First-principles data

Q: What does r2SCAN meta-GGA give for an O atom (bonded to 3 Ga; 2.71 Å from the defect) at interstitial H (charge -1; as H on metal; nearest metals Ga at 1.6 Å, In at 2.5 Å, Ga at 2.7 Å, Ga at 2.8 Å and In at 3.5 Å) in amorphous indium gallium oxide with an atomic In:Ga ratio of 1:2 (remark: not checked against measurements; a learned potential made the glass; usually not the lowest form at this charge; includes a lasting rearrangement of the glass; without the cell's charged background, about 0.2 eV higher per unit of positive charge; with the core hole its sign may differ)?
A: The initial-state oxygen 1s core-electron binding energy minus its mean value in the film without defects is -0.47 eV and the initial-state ΔBE(O 1s) vs. the same atom without the defect is -0.07 eV.

Q: What does r2SCAN meta-GGA give for an O atom (bonded to 1 In, 1 Ga and 1 Zn; 2.66 Å from the defect) at interstitial H (charge -1; as H on metal; nearest metals In at 1.8 Å, Ga at 2.2 Å, Ga at 2.5 Å, Ga at 2.7 Å and In at 2.8 Å) in amorphous 1:4:1 indium-gallium-zinc oxide (remark: not checked against measurements; a learned potential made the glass; usually not the lowest form at this charge; includes a lasting rearrangement of the glass; without the cell's charged background, about 0.2 eV higher per unit of positive charge; with the core hole its sign may differ)?
A: The initial-state oxygen 1s core-electron binding energy minus its mean value in the film without defects is 0.31 eV and the initial-state ΔBE(O 1s) vs. the same atom without the defect is 0.15 eV.

Q: What does r2SCAN meta-GGA give for an O atom (bonded to 1 In and 2 Ga; 3.97 Å from the defect) at an O vacancy holding two H (charge 0; as two H on metals; the missing O was bonded to 4 In; nearest metals In at 2.1 Å, In at 2.2 Å, In at 2.4 Å, In at 2.6 Å and In at 3.8 Å) in amorphous 3:1:1 indium-gallium-zinc oxide (remark: not checked against measurements; a learned potential made the glass; the structure isn't a minimum in HSE06; with the core hole its sign may differ)?
A: The initial-state oxygen 1s core-electron binding energy minus its mean value in the film without defects is -0.04 eV and the initial-state ΔBE(O 1s) vs. the same atom without the defect is -0.06 eV.

Task: estimate the r2SCAN meta-GGA result for an O atom (bonded to 1 Ga and 2 Zn; 3.70 Å from the defect) at interstitial H (charge -1; as H on metal; nearest metals Zn at 1.6 Å, Ga at 2.9 Å, Zn at 3.0 Å, Zn at 3.2 Å and Ga at 3.4 Å) in amorphous gallium zinc oxide with an atomic Ga:Zn ratio of 1:2 (remark: not checked against measurements; a learned potential made the glass; usually not the lowest form at this charge; without the cell's charged background, about 0.2 eV higher per unit of positive charge; with the core hole its sign may differ).
Answer: initial-state oxygen 1s core-electron binding energy minus its mean value in the film without defects 0.24 eV and initial-state ΔBE(O 1s) vs. the same atom without the defect -0.12 eV

Q: What does r2SCAN meta-GGA give for an O atom (neighbours In at 2.17 Å (which has 5 O), In at 2.20 Å (5 O), In at 2.29 Å (5 O), In at 2.45 Å (5 O); 2.4 Å from the defect) at an O vacancy (charge +2; the missing O was bonded to 3 In; nearest metals In at 2.5 Å, In at 2.6 Å, In at 2.6 Å, In at 3.4 Å and In at 3.4 Å) in amorphous In-Zn oxide (In:Zn = 5:1) (remark: not checked against measurements; a learned potential made the glass; without the cell's charged background, about 0.2 eV higher per unit of positive charge; with the core hole its sign may differ)?
A: The initial-state oxygen 1s core-electron binding energy minus its mean value in the film without defects is 0.98 eV and the initial-state ΔBE(O 1s) vs. the same atom without the defect is 0.69 eV.

Q: What does r2SCAN meta-GGA give for an O atom (bonded to 1 In, 1 Ga and 2 Zn; 3.22 Å from the defect) at interstitial H (charge +1; as a hydroxyl; nearest metals Zn at 2.4 Å, Zn at 2.5 Å, In at 2.5 Å, Ga at 2.7 Å and In at 2.7 Å) in amorphous 2:1:3 indium-gallium-zinc oxide (remark: not checked against measurements; a learned potential made the glass; includes a lasting rearrangement of the glass; without the cell's charged background, about 0.2 eV higher per unit of positive charge; with the core hole its sign may differ)?
A: The initial-state oxygen 1s core-electron binding energy minus its mean value in the film without defects is 0.21 eV and the initial-state ΔBE(O 1s) vs. the same atom without the defect is 0.01 eV.

Task: estimate the r2SCAN meta-GGA result for an O atom (bonded to 2 Ga and 1 Zn; 3.77 Å from the defect) at an O vacancy (charge +2; the missing O was bonded to 1 Ga and 3 Zn; nearest metals Zn at 2.3 Å, Zn at 2.5 Å, Zn at 2.6 Å, Ga at 2.8 Å and Zn at 3.2 Å) in amorphous 1:3:6 indium-gallium-zinc oxide (remark: not checked against measurements; a learned potential made the glass; includes a lasting rearrangement of the glass; without the cell's charged background, about 0.2 eV higher per unit of positive charge; with the core hole its sign may differ).
Answer: initial-state oxygen 1s core-electron binding energy minus its mean value in the film without defects -0.01 eV and initial-state ΔBE(O 1s) vs. the same atom without the defect 0.14 eV

Q: What does r2SCAN meta-GGA give for an O atom (bonded to 1 In and 2 Ga; 2.82 Å from the defect) at an O vacancy holding one H (charge +1; as H on metal; the missing O was bonded to 1 In and 2 Ga; nearest metals Ga at 1.6 Å, In at 2.2 Å, Ga at 2.8 Å, In at 3.4 Å and Ga at 3.6 Å) in amorphous indium gallium oxide with an atomic In:Ga ratio of 1:1 (remark: not checked against measurements; a learned potential made the glass; includes a lasting rearrangement of the glass; without the cell's charged background, about 0.2 eV higher per unit of positive charge; with the core hole its sign may differ)?
A: The initial-state oxygen 1s core-electron binding energy minus its mean value in the film without defects is 0.30 eV and the initial-state ΔBE(O 1s) vs. the same atom without the defect is 0.16 eV.

Q: What does r2SCAN meta-GGA give for an O atom (bonded to 4 Zn; 2.76 Å from the defect) at interstitial H (charge -1; as H on metal; nearest metals Zn at 1.6 Å, Zn at 1.7 Å, Zn at 2.4 Å, Zn at 2.5 Å and In at 3.1 Å) in amorphous In-Zn oxide (In:Zn = 1:5) (remark: not checked against measurements; a learned potential made the glass; usually not the lowest form at this charge; without the cell's charged background, about 0.2 eV higher per unit of positive charge; with the core hole its sign may differ)?
A: The initial-state oxygen 1s core-electron binding energy minus its mean value in the film without defects is 0.06 eV and the initial-state ΔBE(O 1s) vs. the same atom without the defect is -0.10 eV.

Q: What does r2SCAN meta-GGA give for an O atom (bonded to 4 In; to 3 In without the defect; 2.80 Å from the defect) at an O vacancy with one H 2.8 Å away (charge -1; as H on metal; the missing O was bonded to 3 In; the metals nearest to the vacant site are In at 1.4 Å, Zn at 2.0 Å, Zn at 2.4 Å, In at 2.5 Å and Zn at 3.2 Å) in amorphous In-Zn oxide (In:Zn = 2:1) (remark: not checked against measurements; a learned potential made the glass; the structure isn't a minimum in HSE06; it may ionize in a larger cell; metals trap two of the electrons, and in HSE06 such forms are almost never as stable as charge +1; without the cell's charged background, about 0.2 eV higher per unit of positive charge; with the core hole its sign may differ)?
A: The initial-state oxygen 1s core-electron binding energy minus its mean value in the film without defects is -0.45 eV and the initial-state ΔBE(O 1s) vs. the same atom without the defect is -0.25 eV.

Q: What does r2SCAN meta-GGA give for an O atom (bonded to 1 In and 2 Ga; 3.43 Å from the defect) at an O vacancy with two H 4.2 and 7.2 Å away (charge +2; as one H on metal and a hydroxyl; the missing O was bonded to 3 Ga; the metals nearest to the vacant site are Ga at 1.9 Å, Ga at 2.2 Å, Ga at 2.3 Å, Ga at 3.0 Å and Ga at 3.0 Å) in amorphous indium gallium oxide with an atomic In:Ga ratio of 1:5 (remark: not checked against measurements; a learned potential made the glass; without the cell's charged background, about 0.2 eV higher per unit of positive charge; with the core hole its sign may differ)?
A: The initial-state oxygen 1s core-electron binding energy minus its mean value in the film without defects is 0.26 eV and the initial-state ΔBE(O 1s) vs. the same atom without the defect is -0.53 eV.

Task: estimate the r2SCAN meta-GGA result for an O atom (bonded to 1 In, 2 Ga and 1 Zn; to 1 In and 2 Ga without the defect; 2.95 Å from the defect) at an O vacancy with one H 4.2 Å away (charge -1; as H on metal; the missing O was bonded to 2 In and 1 Zn; the metals nearest to the vacant site are In at 1.6 Å, In at 1.8 Å, Zn at 2.2 Å, Zn at 2.6 Å and In at 3.4 Å) in low-density a-InGaZnO4 (ρ = 5.24 g/cm³) (remark: not checked against measurements; a learned potential made the glass; metals trap two of the electrons, and in HSE06 such forms are almost never as stable as charge +1; without the cell's charged background, about 0.2 eV higher per unit of positive charge; with the core hole its sign may differ).
Answer: initial-state oxygen 1s core-electron binding energy minus its mean value in the film without defects 0.49 eV and initial-state ΔBE(O 1s) vs. the same atom without the defect 0.52 eV